First-principles data

## La2Ir3NiP4 (P-4m2, #115), neutral phosphorus vacancy (site 1 of 3), 40-atom supercell, referenced to the pure elements
vdW-DF2 results
remark: doubtful: it includes the strain energy of another functional's geometry
E_f: 0.43 eV